Calculated properties

We ran DFT-r2SCAN on an O atom (bonded to 3 In, 1 Ga and 1 Zn; 2.48 Å from the defect) at an O vacancy holding one H (charge +1; as H on metal; the missing O was bonded to 1 In, 1 Ga and 2 Zn; nearest metals Ga at 2.0 Å, Zn at 2.2 Å, Zn at 2.4 Å, In at 3.0 Å and Ga at 3.1 Å) in amorphous InGaZnO₄ (a-InGaZnO₄) (remark: such values missed their lab check; a learned potential made the glass) and found that its ¹⁷O NMR quadrupolar coupling parameter C_Q is 2.29 MHz and its quadrupolar asymmetry parameter η_Q is 0.31.